First-principles data

Crystal & Space group & Case & Theory & Result \\
\hline
delafossite CuInO$_{2}$ & R-3m & [0001]–[1-100] shear strain: +3.6% & PBEsol & energy relative to the unstrained cell 0.985 meV/atom; shear stress 0.645 GPa \\
ordered Mg$_{0.25}$Zn$_{0.75}$O & P-43m & under uniaxial strain of -4.5% in the [001] direction, other dimensions fixed & PBEsol & energy relative to the unstrained cell 14.41 meV/atom; uniaxial stress, positive in tension -7.689 GPa \\